DFT results

- hexagonal YAgAl [P$\bar{6}$m2]: PBEsol bulk modulus K 81 GPa
- orthorhombic Ge$_5$Si$_4$C [Imm2]: MACE-MPA-0 (machine-learned potential) bulk modulus K 84 GPa
- trigonal CdNi$_2$Br$_6$ [P$\bar{3}$1m]: r2SCAN+rVV10 bulk modulus K 26 GPa
- tetragonal Sn$_4$SSe$_2$Te [P4/mmm]: MACE-MPA-0 (machine-learned potential) bulk modulus K 46 GPa